DFT results

Within rVV10, Mo3S2Se2Te2 (P3m1) is found to have a lowest optical-branch frequency at the BZ center (negative for an imaginary mode) of 14.95 cm⁻¹.
Within GGA-PBEsol, tetragonal Ni₂CuGa (I4/mmm) is found to have a lowest optical-branch frequency at the BZ center (negative for an imaginary mode) of 192.4 cm⁻¹.